{"formula": "Ru(0001) surface with a monolayer of hydrogen adsorbed at fcc hollow sites", "case": "F atom (in HF, which has no bond to the surface; bonded to H; donating an H bond to F) of reacted F2 (split into HF (with H from the slab, with no bond to the surface) and F (on Ru)), coverage 0.99 per nm²", "xc": "RPBE ΔSCF on r2SCAN+rVV10 geometries", "remark": "its lab check passed, but had no case like this; other products may be lower", "F 1s core-level binding energy relative to EF (calibrated against one experimental peak) [eV]": 685.41}
{"formula": "bare monoclinic ZrO2(-111)", "case": "F atom (bonded to 2 Zr of the surface) of reacted SiF4 (split into F3Si (on O and Zr) and F (on Zr)), coverage 0.75 per nm²", "xc": "HSE06 ΔSCF on r2SCAN+rVV10 geometries", "remark": "its lab check passed, but had no case like this; other products may be lower", "F 1s core-level binding energy (CLBE, from the surface's pre-adsorption vacuum level, aligned to one measured peak) [eV]": 689.05}